Simulation summary

HSE06 run on interstitial-type O defect near the interface of an orthorhombic Hf0.5Zr0.5O2(100) layer on non-crystalline SiO2, 0.4 Å into the orthorhombic Hf0.5Zr0.5O2 from interface 1, bonded to 1 Hf + 2 O at charge +2, bonded to 1 Hf + 1 Si + 1 Zr at charge -2 (remark: one site in one model; a metastable level; the defect moves or rebonds away from this site; this method missed its lab check) finished: (+2/0) charge transition level above the VBM of orthorhombic Hf0.5Zr0.5O2 = 1.37 eV, (0/-1) charge transition level above the VBM of orthorhombic Hf0.5Zr0.5O2 = 2.57 eV, depth of the (0/-1) trap level below the conduction band edge of orthorhombic Hf0.5Zr0.5O2 = 3.00 eV, E(0/-1) − EV, with EV of amorphous SiO2 = 3.14 eV, trap depth below the conduction band of amorphous SiO2, 0/-1 transition = 4.34 eV, (-1/-2) charge transition level above the VBM of orthorhombic Hf0.5Zr0.5O2 = 1.55 eV